Task: estimate the DFT (PBEsol) result for Al$_{2}$Pt$_{3}$La (P6/mmm, #191).
Answer: density of states N(E) averaged over approximately E$_{F}$ ± 0.2 eV 0.324 states/eV per atom

Q: What does v2-sregTM give for Cu3SbS4 (P-43m) (+1.2% uniaxial strain along [111])?
A: The density of states N(E) averaged over approximately E$_{F}$ ± 0.2 eV is 0.256 states/eV per atom.

Q: What does r2SCAN meta-GGA give for L12 FePt3 (Pm-3m) (+1.5% uniaxial strain along [110]) (remark: not the ground state)?
A: The density of states N(E) averaged over approximately E$_{F}$ ± 0.2 eV is 0.719 states/eV per atom, the mean Fermi velocity ⟨v$_{F}$⟩ is 4.263 10⁵ m/s, the spin polarization near E$_{F}$ is -24.43 %, the largest local magnetic moment (spin contribution) is 3.579 μ_B, the E$_{strain}$ is 2.312 meV/atom and the uniaxial stress (tension positive) is 3.332 GPa.
As measured, unstrained FePt3 (Cu3Au type, Pm-3m) has an ordered moment of 3.3 μB (for Fe, atomically ordered, neutron diffraction).

Q: What does r2SCAN+SOC give for Zn$_{4}$Pt$_{3}$Rh (P4/mmm, #123) (shear strain of +4.5% between the [100] and [001] directions)?
A: The density of states N(E) averaged over approximately E$_{F}$ ± 0.2 eV is 0.193 states/eV per atom, the E$_{strain}$ is 9.247 meV/atom and the tangential stress is 4.754 GPa.

Task: estimate the DFT-LDA result for TiGeSi (Imm2).
Answer: density of states N(E) averaged over approximately E$_{F}$ ± 0.2 eV 0.499 states/eV per atom and mean Fermi velocity ⟨v$_{F}$⟩ 5.790 10⁵ m/s

Q: What does optB86b-vdW+SOC give for WRuO$_{5}$ (Amm2, #38)?
A: The density of states N(E) averaged over approximately E$_{F}$ ± 0.2 eV is 0.251 states/eV per atom.

Q: What does r2SCAN+SOC give for Rh$_{3}$NaB (P6/mmm, #191) (with the lattice vectors of NaPt$_{3}$B)?
A: The density of states N(E) averaged over approximately E$_{F}$ ± 0.2 eV is 1.002 states/eV per atom.

Q: What does HSE06 hybrid DFT give for CuAgSrGe$_{2}$ (I$\bar{4}$m2, #119)?
A: The density of states N(E) averaged over approximately E$_{F}$ ± 0.2 eV is 0.283 states/eV per atom.

Task: estimate the rev-vdW-DF2 result for CuIrHf (Cmcm, #63).
Answer: density of states N(E) averaged over approximately E$_{F}$ ± 0.2 eV 0.538 states/eV per atom

Task: estimate the v2-sregTM result for Cu$_{4}$SrP$_{2}$ (R$\bar{3}$m, #166).
Answer: density of states N(E) averaged over approximately E$_{F}$ ± 0.2 eV 0.231 states/eV per atom

Q: What does HSE06 hybrid DFT give for Pd$_{3}$Sr$_{2}$Ge (R$\bar{3}$m, #166)?
A: The density of states N(E) averaged over approximately E$_{F}$ ± 0.2 eV is 0.283 states/eV per atom, the G$_{VRH}$ is 23.28 GPa, the VRH Young's modulus is 63.51 GPa, the C$_{11}$ is 120.7 GPa, the C$_{12}$ is 46.98 GPa and the C$_{13}$ is 56.20 GPa.

Task: estimate the DFT (PBEsol) result for Nb (Fddd, #70).
Answer: density of states N(E) averaged over approximately E$_{F}$ ± 0.2 eV 1.106 states/eV per atom and mean Fermi velocity ⟨v$_{F}$⟩ 5.639 10⁵ m/s

Q: What does DFT (PBEsol) give for BaMgPd2Ag2 (P-3m1)?
A: The density of states N(E) averaged over approximately E$_{F}$ ± 0.2 eV is 0.414 states/eV per atom, the C$_{11}$ is 90.97 GPa, the C$_{12}$ is 83.89 GPa, the C$_{13}$ is 26.39 GPa, the C$_{33}$ is 84.37 GPa and the C$_{44}$ is 7.29 GPa.

Q: What does vdW-DF3-opt2 give for Co$_{2}$MgP$_{2}$ (I4/mmm, #139)?
A: The density of states N(E) averaged over approximately E$_{F}$ ± 0.2 eV is 0.532 states/eV per atom.

Q: What does rev-vdW-DF2 give for ZrMoSeTe3 (P3m1)?
A: The density of states N(E) averaged over approximately E$_{F}$ ± 0.2 eV is 0.286 states/eV per atom.

Task: estimate the HISS result for RhPd (R-3m).
Answer: density of states N(E) averaged over approximately E$_{F}$ ± 0.2 eV 0.852 states/eV per atom and mean Fermi velocity ⟨v$_{F}$⟩ 6.037 10⁵ m/s

Task: estimate the DFT (PBEsol) result for TiAg (P$\bar{6}$m2, #187).
Answer: density of states N(E) averaged over approximately E$_{F}$ ± 0.2 eV 0.758 states/eV per atom, direction-averaged Drude plasma frequency 3.083 eV, basal-plane Drude plasma energy ħω_p 3.442 eV, intraband plasma energy for polarisation parallel to the c axis 2.193 eV, ρ$_{0λ}$ averaged over transport directions 18.44 10⁻¹⁶ Ω m² and in-plane ρλ product 14.67 10⁻¹⁶ Ω m²

Task: estimate the r2SCAN meta-GGA result for CoHf$_{4}$Si (I422, #97).
Answer: density of states N(E) averaged over approximately E$_{F}$ ± 0.2 eV 1.013 states/eV per atom, direction-averaged Drude plasma frequency 2.771 eV, basal-plane Drude plasma energy ħω_p 1.682 eV, intraband plasma energy for polarisation parallel to the c axis 4.169 eV, ρ$_{0λ}$ averaged over transport directions 18.15 10⁻¹⁶ Ω m² and in-plane ρλ product 36.19 10⁻¹⁶ Ω m²

Task: estimate the optB86b-vdW result for AlZn$_{2}$Sc (P4/mmm, #123).
Answer: density of states N(E) averaged over approximately E$_{F}$ ± 0.2 eV 0.623 states/eV per atom and mean Fermi velocity ⟨v$_{F}$⟩ 5.398 10⁵ m/s

Task: estimate the HISS+SOC result for In3SbTe2 (Immm).
Answer: density of states N(E) averaged over approximately E$_{F}$ ± 0.2 eV 0.244 states/eV per atom

Task: estimate the DFT-LDA result for HfRu2P2 (I4/mmm).
Answer: density of states N(E) averaged over approximately E$_{F}$ ± 0.2 eV 0.333 states/eV per atom

Task: estimate the BEEF-vdW result for InSi$_{5}$ (P4/mmm, #123).
Answer: density of states N(E) averaged over approximately E$_{F}$ ± 0.2 eV 0.444 states/eV per atom

Task: estimate the r2SCAN meta-GGA result for AlFe$_{2}$Si (P4/mmm, #123) (ε$_{biax}$ = -2.4% in the (100) plane).
Answer: density of states N(E) averaged over approximately E$_{F}$ ± 0.2 eV 0.771 states/eV per atom, mean Fermi velocity ⟨v$_{F}$⟩ 2.971 10⁵ m/s, E$_{strain}$ 16.89 meV/atom and average in-plane stress (tensile positive) -10.85 GPa

Q: What does rSCAN give for IrNbGe (P$\bar{6}$m2, #187)?
A: The density of states N(E) averaged over approximately E$_{F}$ ± 0.2 eV is 0.275 states/eV per atom and the mean Fermi velocity ⟨v$_{F}$⟩ is 4.583 10⁵ m/s.